{"formula": "CdHg4Se2STe2", "sg": "Cm", "xc": "B3LYP", "volume [Å³/atom]": 32.8}
{"formula": "SiC", "sg": "P3m1", "case": "(11-20)-plane biaxial strain: +1.5%", "xc": "GFN1-xTB (tight binding)", "lowest optical phonon at the zone centre (negative if imaginary) [cm⁻¹]": 145.2}
{"formula": "Zr2WN3", "sg": "Immm", "xc": "DFT-r2SCAN", "density of states within about 0.2 eV of the Fermi level [states/eV per atom]": 0.368}
{"formula": "Heusler MnPd2Ge", "sg": "Fm-3m", "xc": "DFT-r2SCAN", "net moment [μB/atom]": 1.08, "measured": "saturation moment per atom 0.8 μB"}
{"formula": "Ca2ZnAl3", "sg": "R-3m", "xc": "DFT-r2SCAN", "resistivity times mean free path, ρλ (along c) [10⁻¹⁶ Ω m²]": 12.66}
{"formula": "Nb2TaMo", "sg": "Cmm2", "xc": "MS-PBEl", "density of states within about 0.2 eV of the Fermi level [states/eV per atom]": 1.017, "mean Fermi velocity [10⁵ m/s]": 5.011}
{"formula": "Ca2Ag3La", "sg": "P4/mmm", "xc": "SCAN+rVV10", "remark": "doubtful: it includes the strain energy of another functional's geometry", "energy of formation [eV/atom]": -0.31}
{"formula": "Cd2HgBe2S5", "sg": "R3m", "xc": "MACE-MPA-0 (machine-learned potential)", "energy of formation [eV/atom]": -0.56}